Computed values

monoclinic Mg2Cd3ZnO6 (C2) by DFT-PBEsol => CBM effective mass 0.26 m0
monoclinic GaAlSe3 (Cc) by r²SCAN+D3(BJ) => CBM effective mass 0.24 m0
ZnTiIrGa (F-43m) by DFT (r2SCAN) => CBM effective mass 1.60 m0
tetragonal Na2HgSiSe4 (I-42m) by r²SCAN+SOC => CBM effective mass 0.28 m0
orthorhombic Cu2ZnTiS2Se2 (Fmm2) by hybrid DFT (HSE06) => CBM effective mass 1.13 m0
Cd2Mg2STe3 (Pmm2) by DFT (LDA) => CBM effective mass 0.12 m0
tetragonal Fr2KInH2F4 (I4/mmm) by hybrid DFT (HSE06) => CBM effective mass 0.74 m0
rhombohedral HfSi5C6 (R3) by DFT-PBEsol => CBM effective mass 0.44 m0